PBEsol predicts that the calcium gallium oxide Ca2Ga2O5 (No. 46) (under uniaxial strain of -2.4% in the [010] direction) has an atomic volume of 12.0 Å^3/atom.
rVV10 predicts that Te2SbAsCl2 (No. 8) has an atomic volume of 29.8 Å^3/atom.